{"compound": "ZnTe:Br (F-43m, N_Br = 5.6×10²⁰ cm⁻³, 3.12% of Te sites)", "system": "periodic array of neutral dopants, at the undoped r2SCAN+rVV10 lattice, no spin-orbit coupling", "method": "TASK on r²SCAN geometries", "remark": "not checked against measurements", "E(lowest split CBM level, doped) − E_CBM(undoped) [eV]": -0.247, "spectral weight of the lowest level formed by splitting of the conduction band edge Ec [%]": 66, "change in energy on doping of the second-lowest level arising from the conduction band edge splitting [eV]": 0.107, "spectral weight of the second-lowest level of the split conduction band edge [%]": 30}
{"compound": "c-Ge (Fd-3m) containing 1.4×10²¹ O atoms per cm³ on lattice sites (3.12 at.%)", "system": "periodic array of neutral dopants, at the undoped r2SCAN lattice, site symmetry mm2, no spin-orbit coupling, conduction band edge taken at L", "method": "LAK on r²SCAN geometries", "remark": "not checked against measurements; the host is distorted throughout the cell; another form is close in energy, and other methods may prefer it; its carriers are neither clearly free nor bound", "E(lowest split CBM level, doped) − E_CBM(undoped) [eV]": -0.267, "spectral weight of the lowest level formed by splitting of the conduction band edge Ec [%]": 20, "change in energy on doping of the second-lowest level arising from the conduction band edge splitting [eV]": 0.154, "spectral weight of the second-lowest level of the split conduction band edge [%]": 39, "energy shift upon doping of the third-lowest level of the split conduction band minimum [eV]": 0.354, "spectral weight of the third-lowest split conduction-band-edge level [%]": 16}
{"compound": "cubic BN (F-43m) containing 5.3×10²¹ cm⁻³ substitutional C on B sites (6.25% site fraction)", "system": "periodic array of neutral dopants, at the undoped r2SCAN lattice, site symmetry 3m, no spin-orbit coupling", "method": "LAK on r²SCAN geometries", "remark": "not checked against measurements; the conduction band edge is ill-defined", "majority-spin energy shift due to doping of the lowest-lying state of the split conduction band bottom [eV]": -2.497, "spectral weight of the lowest majority-spin level of the split conduction band minimum [%]": 13, "energy change from undoped to doped crystal for the second-lowest majority-spin sublevel of the conduction band minimum [eV]": 0.046, "share of spectral weight in the second-lowest sublevel of the split CBM, majority spin [%]": 66, "shift upon doping of the third-lowest split CB-edge level, spin-majority [eV]": 0.727, "majority-spin spectral weight of the third-lowest split conduction-band-edge level [%]": 17}
{"compound": "Pmc2₁ MgZnO2 with an W-for-Mg substitution level of 3.12% (6.6×10²⁰ cm⁻³)", "system": "ordered alloy, periodic array of neutral dopants, at the undoped r2SCAN lattice, site symmetry m, no spin-orbit coupling", "method": "TASK on r²SCAN geometries", "remark": "not checked against measurements; another form is close in energy, and other methods may prefer it", "majority-spin energy shift due to doping of the lowest-lying state of the split conduction band bottom [eV]": -1.377, "spectral weight of the lowest majority-spin level of the split conduction band minimum [%]": 14, "energy change from undoped to doped crystal for the second-lowest majority-spin sublevel of the conduction band minimum [eV]": 0.083, "share of spectral weight in the second-lowest sublevel of the split CBM, majority spin [%]": 84}
{"compound": "AlAs (F-43m) with Se on 6.25% of the As sites (1.4×10²¹ cm⁻³)", "system": "periodic array of neutral dopants, at the undoped r2SCAN lattice, no spin-orbit coupling", "method": "LAK on r²SCAN geometries", "remark": "not checked against measurements", "E(lowest split CBM level, doped) − E_CBM(undoped) [eV]": -0.198, "spectral weight of the lowest level formed by splitting of the conduction band edge Ec [%]": 32, "change in energy on doping of the second-lowest level arising from the conduction band edge splitting [eV]": 0.007, "spectral weight of the second-lowest level of the split conduction band edge [%]": 67}
{"compound": "P6_3mc GaN with a substitutional Pb_Ga concentration of 6.1×10²⁰ cm⁻³ (1.39% of Ga sites)", "system": "periodic array of neutral dopants, at the undoped r2SCAN lattice, no spin-orbit coupling", "method": "r²SCAN", "remark": "not checked against measurements; its carriers are neither clearly free nor bound; the conduction band edge is ill-defined", "majority-spin energy shift due to doping of the lowest-lying state of the split conduction band bottom [eV]": -0.595, "spectral weight of the lowest majority-spin level of the split conduction band minimum [%]": 43, "energy change from undoped to doped crystal for the second-lowest majority-spin sublevel of the conduction band minimum [eV]": 0.303, "share of spectral weight in the second-lowest sublevel of the split CBM, majority spin [%]": 57}